First-principles data

Within r2SCAN, harmonic, rock-salt ScO (at: X) is found to have a min ω_opt(Γ) (r2SCAN, < 0 if imaginary) of 481 cm^-1, a highest Γ-point phonon frequency without LO-TO splitting (r2SCAN) of 481 cm^-1, a lowest r2SCAN phonon frequency at zone-boundary points q = G/2 (negative if imaginary) of 123 cm^-1, a r2SCAN imaginary soft-mode frequency (most negative value, 0 if none) of 0 cm^-1, an upper limit of the r2SCAN phonon spectrum of 481 cm^-1 and a phonon DOS centroid (r2SCAN) of 309 cm^-1.
Within r2SCAN, intrinsic part, bands filled at 300 K, Pt2Se3 (R-3m) is found to have a collinear spin Hall conductivity from r2SCAN with spins parallel to the spin current of 57 ħ/e S/cm and a spin Hall conductivity (r2SCAN) of 14 ħ/e S/cm.
Ca2YCu2Si2S (No. 166) was studied in DFT (r2SCAN), where its volume equals 20.4 Å³/atom.
NaSc2HfO2N2 (No. 166) was studied in r2SCAN+rVV10, where its formation energy from the elements equals -2.66 eV/atom.
Within r2SCAN+rVV10, CdIn2SnN4 (Pmn21) is found to have a formation energy from the elements of -0.05 eV/atom.
HfAl4C4 (R-3m) was studied in DFT (r2SCAN), where its energy relative to competing phases equals 28 meV atom⁻¹.
Within DFT (r2SCAN), the (01-12) facet of rhombohedral Ca3SiO5 (No. 160) is found to have a surface energy γ of 1.26 J/m^2.
Ba2NbO4 (No. 139) was studied in DFT (r2SCAN), where its formation energy from the elements equals -3.03 eV/atom.